Simulation summary

r2SCAN+rVV10 predicts that tetragonal Zn2SF2 (space group P42/nmc) has a density of 4.70 g/cm³, an energy above competing phases of 69 meV/atom and a cohesive energy of 3.54 eV/atom.

r2SCAN+rVV10 predicts that Ti6N7 (space group P-3m1) has a density of 5.21 g/cm³, an energy above competing phases of 124 meV/atom, a cohesive energy of 6.64 eV/atom and a states at Fermi level of 0.37 per eV per atom.